alpha-Al2O3, pair made of a Ge-on-Al substitution and an Al vacancy, charge +1, spin 3/2, about C3 symmetry, nucleus: Al with 6 O at 1.79 to 2.04 Å, 1.94 Å from the atom with the most spin, mean of 3 alike by PBEsol on HSE06 geometries (remark: a state with opposed spins is lower; the ground state is unsure; the isotropic part lacks core polarization) → a_iso(²⁷Al) -5.34 MHz, ²⁷Al anisotropic hyperfine constant b (A∥ = a + 2b) 0.33 MHz
w-AlN, N on the Al site, charge +1, spin 1/2, about Cs symmetry, nucleus: Al with 4 N at 1.85 to 1.98 Å, 2.8 Å from the atom with the most spin, mean of 2 alike by r²SCAN on HSE06 geometries (remark: the isotropic part lacks core polarization) → a_iso(²⁷Al) 35.8 MHz, ²⁷Al anisotropic hyperfine constant b (A∥ = a + 2b) 3.30 MHz